[LAK] CaF2-type PtGa2, structure optimized with r2SCAN: mean Fermi velocity vF = 12.1 ×10⁵ m/s
[r2SCAN+rVV10] single Ir atom on free-standing graphene with a double vacancy in its 555-777 reconstruction (remark: this method missed its lab check): binding energy at the most stable site, relative to the free atom (positive = bound) = 2.96 eV, energy at the penetration transition state, referenced to the free atom = -1.16 eV, energy at the most stable site relative to bulk Ir = 4.62 eV, energy relative to bulk Ir at the transition state for passing through = 6.42 eV, energy at the most stable site relative to an adatom on the pristine sheet = -1.77 eV, ETS for penetration vs. adatom on the pristine sheet = 0.03 eV
[rev-vdW-DF2 on r2SCAN+rVV10 geometries] single HCl molecule interacting with a perfect freestanding hexagonal SiO2 bilayer (remark: r2SCAN+rVV10 missed its lab check on the few such cases measured): physisorption energy E_phys (negative if exothermic) = -0.181 eV, energy at the in-pore minimum relative to the free gas = 0.082 eV
[HSE06] an O vacancy near the interface of amorphous Al2O3 on amorphous InGa3Zn2O8, 0.4 Å into the amorphous Al2O3 from interface 2 (remark: one site in one model; one charge is only metastable; includes a wider rearrangement of the stack; a lower structure may be missing; this method missed its lab check): +2/+1 CTL referenced to the VBM of amorphous InGa3Zn2O8 = 4.52 eV
[CCSD(T)//ωB97X-D3(BJ)] gaseous SiCl(NHMe), name: chloro(methylamido)silicon (remark: not checked against measurements): vertical ionization energy = 9.36 eV, adiabatic ionization energy = 8.78 eV, adiabatic EA = 0.16 eV, anion VDE = 1.12 eV
[HSE06] 4H-carborundum, substitutional oxygen impurity at the carbon site neighboring the carbon vacancy, 4H polytype, charge +1, spin 1/2, on the hexagonal site of C and the quasi-cubic site of C, about Cs symmetry, nucleus: C with 4 Si at 1.86 to 1.90 Å, 1.89 Å from the atom with the most spin, mean of 2 alike: ¹³C Fermi contact term a = 6.80 MHz, anisotropic ¹³C HFC A_aniso (A∥ = A_iso + 2A_aniso) = 1.93 MHz, Voronoi spin population of the atom = 0.018 electrons, local s-channel spin population (PAW-sphere projection) = 0.001 electrons, PAW-sphere p spin population of the atom = 0.008 electrons
[PBE0-D3(BJ)/SMD//B3LYP-D4] aqueous cleavage of the Si-O bond of Si(OH)2-O in the ring Si(OH)2O(SiH2O)2 (a cluster model of strained SiO2) by acid hydrolysis with H3O⁺, 3 additional explicit water molecules, 1 M etchant, associative mechanism (remark: this method missed its lab check; probably too high, as the hydronium must stay beside the bond): reactant-complex free energy at 25 °C, referenced to the free reactants = 26.7 kJ/mol, free-energy difference at 25 °C (first intermediate, an adduct, minus separated reactants) = 70.9 kJ/mol, relative free energy at 25 °C of the adduct formed as the second intermediate, with the sum of the isolated reactants set to zero = 94.9 kJ/mol, ΔG of the product complex vs. separated reactants (25 °C) = 30.3 kJ/mol
[r2SCAN (VASP)] Si in Fd-3m, interstitial Pt at the intrinsic stacking fault on (111), charge 0 (remark: not checked against measurements): E_seg at the most favorable fault site, negative for attraction to the fault = -0.425 eV
[ωB97X-D3(BJ)] gaseous Ru(Si(OSiH3)3)(CH3)(tmm)(CO)2, tmm: trimethylenemethane: molecular dipole moment = 1.88 D
[r2SCAN+rVV10] a 5-layer stack of WS2 in AbA BcB AbA CaC AbA stacking, sites lettered from the bottom, anions in capitals: vdW gap d_vdW between layers 1 and 2 from the bottom (atomic plane to atomic plane) = 3.130 Å, vdW gap d_vdW between layers 2 and 3 from the bottom (atomic plane to atomic plane) = 3.120 Å, vdW gap d_vdW between layers 3 and 4 from the bottom (atomic plane to atomic plane) = 3.121 Å, vdW gap d_vdW between layers 4 and 5 from the bottom (atomic plane to atomic plane) = 3.131 Å
[a mean-field microkinetic model on r2SCAN+rVV10//rev-vdW-DF2 (worse than guessing on published processes)] thermal ALD of IrSi on Si-terminated IrSi(011) (axes b < a < c) from Ir(EtCp)(cod), then Si2H6, doses: 10 Pa for 2 s then 100 Pa for 10 s, with 5 s purges, cod: 1,5-cyclooctadiene (remark: this model missed its lab check; growth from the precursor alone may be false; the model has no sink for the precursor's carbon, so any that stays limits growth; no growth of IrSi, with solid C favoured; that may be false, as this functional puts deposition too far uphill): net Ir loading per cycle at T = 300 °C = 0.00 atoms/nm², net Si loading per cycle at T = 300 °C = 0.00 atoms/nm², net Ir loading per cycle at T = 400 °C = 0.00 atoms/nm², net Si loading per cycle at T = 400 °C = 0.00 atoms/nm²
[detailed balance with unit sticking on optB88-vdW//rev-vdW-DF2] SiO adsorbed on Mo(110) (remark: the same calculation in rev-vdW-DF2 missed its lab check on binding energies): common logarithm of the desorption rate coefficient k_des in s⁻¹ at 200 °C = -17.6, common logarithm of the desorption rate coefficient k_des in s⁻¹ at 300 °C = -11.7, common logarithm of the desorption rate coefficient k_des in s⁻¹ at 400 °C = -7.6
[LDA] bilayer of α-In2Se3 (fourfold side down) on α-In2Se3 (fourfold side up) in AcBbA AbBcA stacking, 1 GPa pressure applied perpendicular to the layers, first letter is the lowest site, anion sites in capitals (remark: not checked against measurements; a layer's own planes slip at some shifts, so it may keep its form only by symmetry): energy (enthalpy) relative to AcBbA BcCaB stacking = 155.34 meV per unit cell, vertical separation between the closest atomic planes of neighboring layers = 3.540 Å
[r2SCAN with HSE06 band edges] C40 moly disilicide, interstitial tungsten atom, optimal growth conditions for doping, W at -0.25 eV on a chemical-potential scale where the pure element is 0 (remark: an unsure finite-size correction; a lower state may be missing; not checked against measurements): ΔEf(q = +2) with the Fermi energy at the VBM = 8.83 eV, ΔEf(q = 0) with the Fermi energy at the VBM = 9.33 eV
[DD-PBE0 on HSE06 geometries] C in Fd-3m, vacancy of C next to a vacancy of C, charge +1, spin 1/2, about Cs symmetry, nucleus: C with 4 C at 1.54 to 1.56 Å, 2.43 Å from the atom with the most spin, mean of 2 alike, the higher in isotropic coupling's size of 2 such (remark: may be spin-contaminated): ¹³C Fermi contact term a = 19.4 MHz, anisotropic ¹³C HFC A_aniso (A∥ = A_iso + 2A_aniso) = 2.80 MHz, Voronoi spin population of the atom = 0.022 electrons
[LAK on r2SCAN geometries] amorphous In-Ga-Zn oxide (In:Ga:Zn = 2:1:2), O atom (bonded to 1 In and 2 Zn; 2.66 Å from the defect) at interstitial H (charge -1; as H on metal; nearest metals In at 1.8 Å, Zn at 1.8 Å, In at 3.0 Å, Zn at 3.1 Å and Zn at 3.2 Å) (remark: such values missed their lab check; a learned potential made the glass; usually not the lowest form at this charge): ¹⁷O quadrupole coupling constant (C_Q) = 4.77 MHz